Computed values

Calculations on the (Sc(Hf) + Ta(Hf)) complex in ordered Hf₀.₅Zr₀.₅O₂ in Pc (polar orthorhombic phase, Hf and Zr in alternate (001) planes, charge -1, spin 1/2, about C1 symmetry, nucleus: O with 1 Ta at 2.05 Å, 1 Zr at 2.13 Å and 1 Hf at 2.15 Å, 2.05 Å from the atom with the most spin) with r2SCAN on HSE06 geometries (remark: in a test radical the isotropic part was over 25% off the all-electron value) yield an isotropic hyperfine interaction with the oxygen-17 nucleus of 0.10 MHz and a ¹⁷O anisotropic HFCC A_aniso (A∥ = A_iso + 2A_aniso) of -2.95 MHz.